Simulation summary

orthorhombic TiMn2Pt3 in Cmmm was studied in SevenNet-0 (machine-learned potential) (remark: not the ground state; doubtful: it relaxed to a cell whose proportions differ from the given one's by over 8%), where its lowest zone-center optical phonon frequency (negative if imaginary) equals 40.80 cm-1. hexagonal Ti6PtGe2 in P-62m was studied in DFT (PBEsol), where its lowest zone-center optical phonon frequency (negative if imaginary) equals 109.0 cm-1. rhombohedral MgHgS2 in R-3m was studied in DFT (PBEsol), where its lowest zone-center optical phonon frequency (negative if imaginary) equals 81.24 cm-1. Ca4Ag2Ga in R-3m was studied in MACE-MPA-0 (machine-learned potential), where its lowest zone-center optical phonon frequency (negative if imaginary) equals 56.75 cm-1. rhombohedral SnGeSeTe in R3m was studied in DFT (PBEsol), where its lowest zone-center optical phonon frequency (negative if imaginary) equals 68.51 cm-1. Ca4IrPt in C2/c was studied in SevenNet-l3i5 (machine-learned potential), where its lowest zone-center optical phonon frequency (negative if imaginary) equals 45.90 cm-1. monoclinic Au2Ag8In in C2/m was studied in DFT (PBEsol), where its lowest zone-center optical phonon frequency (negative if imaginary) equals 66.11 cm-1. Sc2HfGa in P4/mmm was studied in PET-MAD-S 1.6 (machine-learned potential), where its lowest zone-center optical phonon frequency (negative if imaginary) equals 113.0 cm-1. Within PET-OMat-S (machine-learned potential), rhombohedral Sc4PdCu2Ga in R-3m is found to have a lowest zone-center optical phonon frequency (negative if imaginary) of 62.69 cm-1. Within DFT (PBEsol), ScGaO3 in C2/c is found to have a lowest zone-center optical phonon frequency (negative if imaginary) of 85.26 cm-1. hexagonal La2LuScO6 in P-6m2 was studied in DFT (PBEsol), where its lowest zone-center optical phonon frequency (negative if imaginary) equals 68.24 cm-1. Sr2AuN in R-3m was studied in DFT (PBEsol), where its lowest zone-center optical phonon frequency (negative if imaginary) equals 62.26 cm-1. Within DFT (PBEsol), monoclinic Au2Cu3Al2 in C2/m is found to have a lowest zone-center optical phonon frequency (negative if imaginary) of 72.37 cm-1. Within PET-OMat-S (machine-learned potential), FeCoHfSi2 in I-4m2 is found to have a lowest zone-center optical phonon frequency (negative if imaginary) of 127.8 cm-1. Within PET-MAD-S 1.6 (machine-learned potential), cubic Pd6Zn2B in Fm-3m is found to have a lowest zone-center optical phonon frequency (negative if imaginary) of 24.94 cm-1. Within rVV10, ZrSe2Br2 in P-1 is found to have a lowest zone-center optical phonon frequency (negative if imaginary) of 57.29 cm-1. Within MACE-MPA-0 (machine-learned potential), Sc5Fe in C2/m is found to have a lowest zone-center optical phonon frequency (negative if imaginary) of 105.5 cm-1. tetragonal NbPd8 in I4/mmm was studied in DFT (PBEsol), where its lowest zone-center optical phonon frequency (negative if imaginary) equals 124.1 cm-1. Within rVV10, trigonal PoSbBr in P3m1 is found to have a lowest zone-center optical phonon frequency (negative if imaginary) of 65.16 cm-1. Within optPBE-vdW, cubic Mg2NiCu in Fm-3m is found to have a lowest zone-center optical phonon frequency (negative if imaginary) of 109.3 cm-1. orthorhombic MoBiO4 in Pnc2 was studied in DFT (PBEsol), where its lowest zone-center optical phonon frequency (negative if imaginary) equals 47.45 cm-1. Within DFT (PBEsol), Rb2CaCl2I2 in I4/mmm is found to have a lowest zone-center optical phonon frequency (negative if imaginary) of 30.59 cm-1. tetragonal CoAu8 in I4/mmm was studied in PET-OMat-S (machine-learned potential) (remark: not the ground state), where its lowest zone-center optical phonon frequency (negative if imaginary) equals 48.78 cm-1. Within DFT (PBEsol), monoclinic Ag6Al in C2/m is found to have a lowest zone-center optical phonon frequency (negative if imaginary) of 66.06 cm-1. tetragonal Ru4RhAl5 in P4/m was studied in DFT (PBEsol), where its lowest zone-center optical phonon frequency (negative if imaginary) equals 135.3 cm-1. tetragonal Mn2Zr2CGe2 in I4/mmm was studied in MACE-MPA-0 (machine-learned potential), where its lowest zone-center optical phonon frequency (negative if imaginary) equals 92.73 cm-1. monoclinic SrCuMnSe3 in P21/m was studied in DFT (PBEsol), where its lowest zone-center optical phonon frequency (negative if imaginary) equals 38.71 cm-1. Within PET-OMat-S (machine-learned potential), rhombohedral TaNb2C2 in R-3m is found to have a lowest zone-center optical phonon frequency (negative if imaginary) of 117.3 cm-1. Within DFT (PBEsol), tetragonal PdNiSn4 in P4/mmm is found to have a lowest zone-center optical phonon frequency (negative if imaginary) of 72.18 cm-1. Within MACE-MPA-0 (machine-learned potential), Au4InSn2 in Pbam (remark: doubtful: it relaxed to a cell whose proportions differ from the given one's by over 8%) is found to have a lowest zone-center optical phonon frequency (negative if imaginary) of 19.30 cm-1. Within PET-OMat-S (machine-learned potential), tetragonal Sc5Ru4Pt in P4/mmm is found to have a lowest zone-center optical phonon frequency (negative if imaginary) of 44.89 cm-1. monoclinic Al2Si2O7 in P21/c was studied in SevenNet-l3i5 (machine-learned potential), where its lowest zone-center optical phonon frequency (negative if imaginary) equals 135.1 cm-1.